First-principles data

CuAu5Ca6 (Cmmm, No. 65), neutral vacancy on the gold sublattice (site 3 of 3), 36 atoms per supercell / r2SCAN+SOC / average DOS within approximately ±0.4 eV of the Fermi level: 0.575 states/eV per atom
PtHf3S4Te4 (P2/m, No. 10), neutral native sulfur interstitial, 24 atoms per supercell / r2SCAN+SOC / average DOS within approximately ±0.4 eV of the Fermi level: 0.231 states/eV per atom
ZrSc2YSb2 (I4mm, No. 107), substitutional tungsten on the zirconium site, on 1 of 5 sublattice sites / MACE-MPA-0 (machine-learned potential) / substitution energy E_sub: 3.07 eV
CoFe7 (P4/mmm, No. 123) / rSCAN / V/N: 11.5 Å^3/atom
(11-20)-oriented Ga2PtBa surface (R-3m, No. 166), d_slab = 6.4 Å / DFT-r2SCAN / average distance from each atom to its closest neighbor: 2.727 Å / geometric slab thickness excluding atomic radii: 4.928 Å / minimum interatomic distance: 2.509 Å
chalcopyrite copper gallium telluride, substitutional ruthenium on the gallium site, on 1 of 10 sublattice sites / PBEsol+DMFT / largest paramagnetic-state d-shell local moment at long times: 0.649 μ_B / largest unscreened (instantaneous) d-shell local moment: 1.530 μ_B
Al2Ti3 (R-3m, No. 166), substitutional vanadium on the titanium site (next to 6 Al and 8 Ti), on 1 of 21 sublattice sites / r2SCAN+rVV10 (remark: doubtful: the run may have ended in a false, metastable or unconverged electronic or spin state) / average DOS within approximately ±0.4 eV of the Fermi level: 0.659 states/eV per atom / spin polarization around the Fermi energy: -5.10 % / net magnetic moment of the simulation cell (spin only): 11.38 μ_B / highest spin moment of any atom: 0.869 μ_B
Cu4NiPd (P4/mmm, No. 123) / DFT-r2SCAN / lattice parameter a: 2.675 Å / lattice parameter c: 9.954 Å / ρ_calc: 9.778 g/cm3 / average distance from each atom to its closest neighbor: 2.487 Å / minimum interatomic distance: 2.444 Å
Ca2Y4Au4ZnAgIn6 (Imm2) / DFT (LDA) (remark: doubtful: it includes the strain energy of another functional's geometry) / E_f: -0.71 eV per atom
Au4Ba3, (010) thin film, roughly 12 Å in thickness, outermost Au sites occupied by Ag / DFT-r2SCAN / average DOS within approximately ±0.2 eV of the Fermi level: 0.585 states/eV per atom
(100)-oriented Cu8P surface (I4/mmm, No. 139), d_slab = 11.3 Å / DFT-r2SCAN / work function φ: 4.32 eV
La3InO6 (Cmc21), As substituting for O (site 4 of 4), 1 in 24 / SevenNet-0 (machine-learned potential) / substitution energy E_sub: 5.01 eV
AlIrTaLi (F-43m, No. 216) / HISS / electron effective mass m*: 0.36 m_0
Hf2RuZn (P4/mmm) / HSEsol / average DOS within approximately ±0.2 eV of the Fermi level: 0.178 states/eV per atom
Ta2MnFe (Fm-3m), (110) surface, 6.4 Å film / PET-OMat-S (machine-learned potential) / surface formation energy: 2.53 J m-2
(100)-oriented GaNiPdMn surface (I-4m2, No. 119), d_slab = 3.8 Å / DFT-PBEsol / surface formation energy: 1.79 J m-2